DFT results

| crystal | system | functional | remark | result |
|---|---|---|---|---|
| a shorted capacitor of polar (Pca21) Hf0.5Zr0.5O2 (001) between W(110) electrodes | 8 cation planes thick, ordered alloy, at -2% biaxial strain, bcc W strained to fit the film, abrupt single-domain model, polarization counted from cubic fluorite, at the interface that the polarization points away from | r2SCAN+rVV10 | not checked against measurements | vertical distance between the outermost film cations and the electrode's surface plane 2.84 Å; first-layer buckling of the electrode 0.25 Å; area-normalized Bader charge of the adjacent half-electrode 3.31 e/nm²; mean Bader charge q_Bader of the film's outermost O -1.26 e; maximum vertical offset Δz of the film's O from its outermost cations (positive toward the electrode) 1.49 Å |
| a shorted capacitor of wurtzite Al0.67Sc0.33N (0001) between Zr(0001) electrodes | 8 cation planes thick, ordered alloy with zigzag chains of the rarer cation, hcp Zr strained to fit the film, single domain, at the interface that the polarization points toward | r2SCAN+rVV10 | not checked against measurements; an interface reacted | vertical distance between the outermost film cations and the electrode's surface plane 2.38 Å; first-layer buckling of the electrode 0.18 Å; area-normalized Bader charge of the adjacent half-electrode 9.95 e/nm²; mean Bader charge q_Bader of the film's outermost N -2.15 e; maximum vertical offset Δz of the film's N from its outermost cations (positive toward the electrode) 3.71 Å |